DFT results

Calculations on Mn2PdGe in P4/mmm, #123 with WC (remark: doubtful: the result may owe much to the strain of another method's geometry) yield a magnetic moment per atom of 1.64 μB/atom.
With r2SCAN, we obtain for La2CoNiO6 in R-3 a magnetic moment per atom of 0.30 μB/atom.
Calculations on FeIrRh3 in Cm, #8 with LDA (remark: not the ground state) yield a magnetic moment per atom of 0.55 μB/atom.
Calculations on hcp Ni in P63/mmc (+1.5% shear strain between [1-100] and [11-20]) with LDA yield a magnetic moment per atom of 0.60 μB/atom. Experiment gives unstrained Ni (fcc, Fm-3m) a saturation moment per atom of 0.6 μB.
Calculations on MgNi2Ga in P4/mmm (on the lattice of MgPd2Ga) with HISS (remark: doubtful: it relaxed to a cell whose proportions differ from the given one's by over 8%) yield a magnetic moment per atom of 0.32 μB/atom.
Calculations on CsCl-type CoSi in Pm-3m (+2.25% shear strain between [001] and [110]) with PBEsol yield a magnetic moment per atom of 0.25 μB/atom.
With LDA, we obtain for CrAlCl6 in R-3 a magnetic moment per atom of 0.38 μB/atom.
With optB88-vdW, we obtain for TaRhCoMn in I-4m2 a magnetic moment per atom of 0.00 μB/atom.
Calculations on Rh2Cu3 in I4/mmm (at 16 GPa) with TASK (remark: doubtful) yield a magnetic moment per atom of 0.31 μB/atom.
Calculations on Ti2V3S4Se6 in P3m1, #156 with PBEsol+SOC yield a magnetic moment per atom of 0.18 μB/atom.
With PBEsol, we obtain for B2 TiCo in Pm-3m (+4.5% shear strain between [001] and [110]) a magnetic moment per atom of 0.39 μB/atom.
Calculations on V3Cu5 in Amm2, #38 with PBEsol (remark: doubtful) yield a magnetic moment per atom of 0.13 μB/atom.